Calculated properties

Q: What does r2SCAN give for Cr2NiB2 in P4/mbm?
A: The average Bader volume of Cr is 8.7 Å3, the average Bader volume of Ni is 10.6 Å3 and the average Bader volume of B is 8.4 Å3.

Q: What does r2SCAN give for Sr$_{3}$Rh$_{4}$As$_{4}$ in I$\bar{4}$3m, No. 217?
A: The average Bader volume of Sr is 18.9 Å3, the average Bader volume of Rh is 20.4 Å3 and the average Bader volume of As is 22.9 Å3.

Q: What does r2SCAN+U give for Na2CrSiO7C in P2_1/m, No. 11?
A: The average Bader volume of Na is 8.4 Å3, the average Bader volume of Cr is 7.0 Å3, the average Bader volume of Si is 2.8 Å3, the average Bader volume of C is 3.4 Å3 and the average Bader volume of O is 16.0 Å3.

Task: estimate the r2SCAN+rVV10 result for La$_{2}$Zn$_{2}$I in R$\bar{3}$m, No. 166.
Answer: average Bader volume of La 26.1 Å3, average Bader volume of Zn 22.9 Å3 and average Bader volume of I 43.2 Å3